When vanadium incorporated on the Zn sublattice in BeSe₄Zn₃ (I4̄2m) (site 4d at 0 0.5 0.25) is calculated with DFT-HSE06, the (+1/0) CTL above the VBM is 1.30 eV and the donor ionization energy (+1/0) is 1.68 eV.
When the C_O defect in brookite titanium dioxide (Pbca) (site 8c at 0.18 0.51 0.35) is calculated with r2SCAN with HSE06 band edges (remark: further charges may be stable), the (+4/−2) CTL above the VBM is 2.91 eV and the (+4/−2) CTL below the CBM is 0.96 eV.
When the Cu_Zn defect in zinc cyanamide (I4̄2d) is calculated with DFT-HSE06, the (+1/0) CTL above the VBM is 0.06 eV, the donor ionization energy (+1/0) is 4.86 eV, the acceptor ionization energy (0/−1) is 2.25 eV and the (0/−1) CTL below the CBM is 2.67 eV.
We ran DFT-HSE06 on the Clᵢ defect in Cl₂SiTb₂ (P3̄m1) (remark: 4f levels left out) and found that its acceptor ionization energy (0/−1) is 0.03 eV and its (0/−1) CTL below the CBM is 0.16 eV.
When the P_Si–Hᵢ center in sinoite (disilicon dinitride oxide) is calculated with PBE0, the (0/−2) CTL above the VBM is 5.64 eV.
When the V_Se defect in barium diselenide (C2/c) is calculated with r2SCAN+rVV10 with HSE06 band edges, the (0/−2) CTL above the VBM is 1.18 eV and the (0/−2) CTL below the CBM is 0.46 eV.
When the Nᵢ defect in barium nitride hydride (R3̄m) is calculated with DFT-HSE06 (remark: further charges may be stable), the (+2/+1) CTL above the VBM is 0.29 eV, the (+2/+1) CTL below the CBM is 1.69 eV, the (+1/−1) CTL above the VBM is 1.09 eV and the (+1/−1) CTL below the CBM is 0.89 eV.
When S on F's site in SrCaF4 (R-3m) (site 6c at 0 0 0.13) is calculated with r2SCAN with HSE06 band edges (remark: further charges may be stable), the (+3/+2) CTL above the VBM is 2.04 eV, the (+3/+2) CTL below the CBM is 7.00 eV, the (+2/+1) CTL above the VBM is 2.76 eV, the (+2/+1) CTL below the CBM is 6.28 eV, the (+1/0) CTL above the VBM is 3.79 eV and the donor ionization energy (+1/0) is 5.25 eV.
When a Dy substitutional on Sn in orthorhombic Sn3GeO8 (Immm) (2a position with (x, y, z) = (0, 0, 0)) is calculated with r2SCAN with HSE06 band edges (remark: further charges may be stable; 4f levels left out), the acceptor ionization energy (0/−1) is 0.93 eV and the (0/−1) CTL below the CBM is 1.95 eV.
When the Al_Zn defect in zinc metavanadate (Pbcn) is calculated with DFT-HSE06 (remark: further charges may be stable), the (+1/0) CTL above the VBM is 2.39 eV and the donor ionization energy (+1/0) is 1.11 eV.
We ran DFT-HSE06 on the Alᵢ defect in kyanite-type Al₂GeO₅ (remark: further charges may be stable) and found that its (+3/+2) CTL above the VBM is 2.74 eV, its (+3/+2) CTL below the CBM is 3.30 eV, its (+2/+1) CTL above the VBM is 3.61 eV, its (+2/+1) CTL below the CBM is 2.43 eV, its (+1/0) CTL above the VBM is 5.96 eV and its donor ionization energy (+1/0) is 0.08 eV.
When the Pr_La defect in CClLaN₂ (P2₁/m) is calculated with r2SCAN with HSE06 band edges (remark: further charges may be stable; 4f levels left out), the (0/−2) CTL above the VBM is 4.34 eV and the (0/−2) CTL below the CBM is 0.32 eV.